First-principles data

ordered Ga0.25Al0.75Sb0.25As0.75 [P3m1, No. 156]
functional: GGA-PBEsol
lowest optical-branch frequency at the BZ center (negative for an imaginary mode): 43.95 1/cm